{"compound": "c-elemental silicon", "system": "gold–aluminum defect pair (AuSi–AlSi), charge -1, spin 1/2, about Cs symmetry, nucleus: Au with 3 Si at 2.36 to 2.40 Å and 1 Al at 2.53 Å, part of the defect, 2.4 Å from the atom with the most spin", "method": "PBEsol on HSE06 geometries", "integrated spin magnetization in the atom's Voronoi volume [electrons]": 0.142}
{"compound": "4H-carborundum", "space_group": "P6_3mc, No. 186", "system": "vacancy–phosphorus defect pair (VC–PSi), 4H polytype, charge +2, spin 1/2, on the quasi-cubic site of C and the quasi-cubic site of Si, about C3v symmetry, nucleus: P with 3 C at 1.81 Å, part of the defect and with the most spin", "method": "PBEsol on HSE06 geometries", "integrated spin magnetization in the atom's Voronoi volume [electrons]": 0.309}
{"compound": "ZB indium monophosphide", "system": "vacant phosphorus site (VP), charge +2, spin 1/2, about C3v symmetry, nucleus: P with 4 In at 2.55 to 2.56 Å, 6.27 Å from the atom with the most spin, mean of 6 alike", "method": "PBEsol on HSE06 geometries", "remark": "this charge is never the stable one", "integrated spin magnetization in the atom's Voronoi volume [electrons]": 0.004}
{"compound": "low quartz (silicon(IV) oxide)", "system": "copper–carbon defect pair (Cu(i)–C(O)), charge +1, spin 1, about C1 symmetry, nucleus: Cu with 1 C at 1.90 Å and 3 O at 2.05 to 2.11 Å, part of the defect, 1.9 Å from the atom with the most spin", "method": "PBEsol on HSE06 geometries", "remark": "the ground state is unsure", "integrated spin magnetization in the atom's Voronoi volume [electrons]": 0.520}
{"compound": "baddeleyite-type hafnium(IV) oxide", "system": "hafnium-site manganese (MnHf), charge +2, spin 5/2, about C1 symmetry, nucleus: Mn with 6 O at 1.83 to 2.05 Å, part of the defect and with the most spin", "method": "r2SCAN on HSE06 geometries", "integrated spin magnetization in the atom's Voronoi volume [electrons]": 2.820}
{"compound": "zinc-blende Si0.5Ge0.5", "system": "carbon interstitial (C(i)), an ordered alloy, charge -1, spin 1/2, about Cs symmetry, nucleus: Si with 4 Ge at 2.40 to 2.49 Å, 5.86 Å from the atom with the most spin", "method": "r2SCAN on HSE06 geometries", "integrated spin magnetization in the atom's Voronoi volume [electrons]": 0.052}
{"compound": "beta-trisilicon tetranitride", "system": "oxygen interstitial (O(i)), charge +1, spin 1/2, about C1 symmetry, nucleus: Si with 1 O at 1.66 Å and 3 N at 1.68 to 1.70 Å, 2.73 Å from the atom with the most spin", "method": "r2SCAN on HSE06 geometries", "integrated spin magnetization in the atom's Voronoi volume [electrons]": 0.013}